Compound	Space group	Theory	Result	expt.
SrS3	Aea2	r2SCAN+rVV10 shifted to the HSE06 gap	refractive index n along [100] at λ = 589 nm 2.35; refractive index for 589 nm light polarised parallel to the b-axis 2.47; refractive index at 589 nm for light polarized along c 2.37	-
InF2	C2/m	r2SCAN shifted to the HSE06 gap	n (λ = 589 nm, E at 12° to c) 1.76; refractive index for 589 nm light polarised parallel to the b-axis 1.80; 589 nm refractive index along an indicatrix axis inclined at 46° to a 2.04	-
C28H22Br4O4	P-1	r2SCAN+rVV10 shifted to the HSE06 gap	n (λ = 589 nm, E at 19° to c) 1.77; 589 nm refractive index along an indicatrix axis inclined at 33° to a 1.08; refractive index at 589 nm nearly normal to the ac plane 2.05	-
ordered InBr0.8Cl0.2	R-3m	r2SCAN+rVV10 shifted to the HSE06 gap	ordinary refractive index at 589 nm 2.76; refractive index at 589 nm for light polarized along c 2.74	-
CsMnN3O6	R3	r2SCAN+U shifted to the HSE06 gap	ordinary refractive index at 589 nm 1.77; refractive index at 589 nm for light polarized along c 1.73	-
hexagonal Dy2O3	-	r2SCAN shifted to the HSE06 gap	ordinary refractive index at 589 nm 2.04; refractive index at 589 nm for light polarized along c 2.00	Dy2O3 (cubic, Ia-3): refractive index = 1.9757 (single crystal, at 589 nm, 298 K)
K8H3Cl4F	R-3m	r2SCAN+rVV10 shifted to the HSE06 gap	ordinary refractive index at 589 nm 1.57; refractive index at 589 nm for light polarized along c 1.58	-
NpFeI6	P-31m	r2SCAN+U+rVV10 shifted to the HSE06 gap	ordinary refractive index at 589 nm 2.42; refractive index at 589 nm for light polarized along c 2.60	-
Cu2NaRbF8	I-4	r2SCAN shifted to the HSE06 gap	ordinary refractive index at 589 nm 1.79; refractive index at 589 nm for light polarized along c 1.41	-
NaRaScSi2O7	P21/m	r2SCAN shifted to the HSE06 gap	589 nm refractive index along an indicatrix axis inclined at 27° to a 1.72; n (λ = 589 nm, E at 46° to c) 1.74; refractive index for 589 nm light polarised parallel to the b-axis 1.75	-
AgYCaSe3	C2/m	r2SCAN shifted to the HSE06 gap	589 nm refractive index along an indicatrix axis inclined at 15° to a 2.85; refractive index for 589 nm light polarised parallel to the b-axis 2.92; n (λ = 589 nm, E at 28° to c) 2.93	-
C14H10ClN3S2	P21	r2SCAN+rVV10 shifted to the HSE06 gap	refractive index for 589 nm light polarised parallel to the b-axis 1.83; 589 nm refractive index along an indicatrix axis inclined at 25° to a 1.93; n (λ = 589 nm, E at 31° to c) 2.04	-